DFT results

WMo<sub>3</sub>S<sub>6</sub>Se<sub>2</sub> in Pmm2, Br<sub>Se</sub> defect, 1 of 4 replaced by DFT (LDA) -> theoretical widest gap near the Fermi level 0.540 eV, theoretical gap between filled and empty levels 0.000 eV